compound; space group; system; method; remark; electron effective mass m* [m_0]
MnCa2SbO6; C2/m; +1.2% shear, axes [001] and [010]; DFT (r2SCAN); not the ground state; 1.20
bismuth selenide BiSe2; C2/m; -; r2SCAN+D3(BJ); doubtful; 0.23
magnesium vanadium oxide Mg2VO3; C2/m; -; HISS; -; 0.40
Na2FeC5N6H4O3; Pnnm; (001) in-plane biaxial strain of -1%; DFT-PBEsol; doubtful; 9.20